Calculations on Si incorporated on the P sublattice in CaZn2P2 in No. 12 (+1.5% equibiaxial strain parallel to (11-20), Si doping level 25%) with DFT (PBEsol) yield a computed energy of the lowest unoccupied state relative to the highest occupied state of 0.000 eV.
Calculations on ordered Sn0.125Si0.375Ge0.5 in No. 215 with HSE06@PBE yield a computed width of the largest electronic gap close to E_F of 0.747 eV and a computed energy of the lowest unoccupied state relative to the highest occupied state of 0.747 eV.
Calculations on a film, in (111) orientation, of Li2Te (roughly 11 Å in thickness, outermost Li sites occupied by In) with HSE03 yield an EA of 2.7 eV.
Calculations on ordered Cd0.2Zn0.8Se in No. 8 with DFT (PBEsol) yield a CBM effective mass of 0.08 m0.